Computed values

Formula, Case, Theory, Remark, "Offset of the As 3d binding energy, referenced to the amorphous Si3N4 VBM, from the vacuum-referenced value for AsH3 vapor [eV]"
SiO2/Si3N4 interface, "added As atom (bonded to 1 N at 1.81 Å, 1 O at 1.90 Å and 1 Si at 2.51 Å; at the interface) at a Si dangling bond (backed by two N and one O) with As in place of the Si (charge -2; at the interface) in a stack", PBEsol ΔSCF on HSE06 geometries, atoms' shifts narrowly missed their lab check; one small model of the interface, -9.02